Calculated properties

Compound	Symmetry	System	Method	Remark	Sr–Te nearest-neighbour bond length for charge 0 [Å]	off-center displacement of Sr (charge state 0) [Å]	Sr–Te nearest-neighbour bond length for charge -1 [Å]	off-center displacement of Sr (charge state -1) [Å]
2H-molybdenum ditelluride	P63/mmc, No. 194	Mo-site Sr	r²SCAN+rVV10	this charge state isn't settled	2.99	0.08	3.01	0.05